SevenNet-l3i5 (machine-learned potential) run on BaSr3Pt8Ge2Sb6 (Fmm2) (remark: doubtful: the cell and its end members may not have kept one structure) finished: energy of mixing ΔE_mix (reference states: Ba2Pt4GeSb3 and Sr2Pt4GeSb3, both in space group P-4m2) = -1.716 meV atom⁻¹